{"compound": "indium(III) sulfide", "space_group": "#44", "system": "+1% uniaxial strain along [100]", "method": "HSE12", "calculated direct band gap [eV]": 2.274, "experiment": "unstrained In2S3 (β, I41/amd): smallest direct gap = 2.03 eV (300 K, optical)"}
{"compound": "hexagonal zinc metatitanate", "system": "+2.4% biaxial strain in the (0001) plane", "method": "HISS", "calculated direct band gap [eV]": 5.484, "experiment": "unstrained ZnTiO3 (R-3): band gap = 3.1 eV"}
{"compound": "Ca₂BiBr", "space_group": "#166", "system": "-1% uniaxial strain along [0001]", "method": "DFT (r2SCAN)", "atomic volume [Å^3/atom]": 32.8}
{"compound": "Sr₂Al₃Zn", "space_group": "#166", "method": "HSE12s", "calculated bandgap energy [eV]": 0.00}